Calculated properties

According to SevenNet-l3i5 (machine-learned potential), Hf3AgCu2 in P4/mmm has an average volume per atom of 18 Å3/atom.

According to vdW-DF2, monoclinic NbF4 in No. 14 (using the VF4 cell parameters) has an electronic density of states near the Fermi level (within about 0.4 eV) of 0.529 states/eV per atom.

According to r2SCAN, rhombohedral Cs2K2BeBi2 in No. 160 has a highest phonon frequency at q = 0 for the cell used in the calculation of 653.1 cm-1 and a ΔH_mix relative to Cs4BeBi2 (R-3m) and K4BeBi2 (R-3m) of 20.36 meV atom⁻¹.

At the PBEsol level, MgAl5 in P-62m shows a volumetric mass density of 2.569 g/cm3, an average distance from each atom to its closest neighbor of 2.871 Å, a cell length a of 5.007 Å, a c of 4.739 Å and an average Al-site bond length (12 nearest neighbors) of 2.892 Å.

According to PBEsol+DMFT, hexagonal Ti2Se in No. 194 has a maximum long-time d-shell magnetic moment in the paramagnetic phase of 0.144 μ_B, a maximum instantaneous local moment of a d shell of 1.632 μ_B and a quasiparticle mass enhancement of 1.218.

According to r2SCAN, orthorhombic Y2PdAuAl4 in No. 38 has an EPC constant λ of 0.264 and an electronic mean free path at T = 300 K of 12.48 nm.

At the HISS level, tetragonal TiCoAl in No. 107 (-0.5% [001] uniaxial strain) shows an average volume per atom of 13 Å3/atom.

According to DD-r2SCANH, trigonal Mg3STe2 in No. 164 has a calculated bandgap energy of 1.6 eV.

At the LDA level, orthorhombic TaPt2 in No. 71 (under +2.4% shear between [100] and [010]) shows an electronic density of states near the Fermi level (within about 0.2 eV) of 0.526 states/eV per atom and a mean magnitude of the group velocity on the Fermi surface of 6.029 10⁵ m/s.

At the r2SCAN level, orthorhombic La2IrNi2 in No. 71 shows a cell length a of 4.595 Å, a b-axis length of 4.943 Å, a c of 8.662 Å, a volumetric mass density of 9.916 g/cm3 and an average distance from each atom to its closest neighbor of 2.654 Å.

According to rSCAN, hexagonal RbBeSb in No. 187 has a calculated minimum direct energy gap of 1.233 eV.

According to HSE06, δ-Pd2Al3 ((11-20) biaxial strain, ε = +1%) has a softest optical mode frequency at q = 0 (negative if unstable) of 141.8 cm-1.

According to PBEsol, Ba2Lu2Ag2SeS5 in Cm (remark: without LO-TO splitting) has a highest-frequency Γ mode without LO–TO splitting of 280 cm-1.

At the PBEsol level, Y4HfZrZn6 in C2/m shows a heat of formation of -0.3 eV atom⁻¹.

According to r2SCAN+D3(BJ), wurtzite-kesterite Ag2ZnSiS4 (-2% [001] uniaxial strain) has a strain energy of 1.300 meV atom⁻¹ and an applied uniaxial stress (σ > 0 for tension) of -0.988 GPa.

According to PBEsol, monoclinic CaSnSi2O7 in No. 5 has a softest optical mode frequency at q = 0 (negative if unstable) of 89.39 cm-1, an average ε∞ of 3.295 and a long-wavelength refractive index n∞ averaged over polarisation directions of 1.815.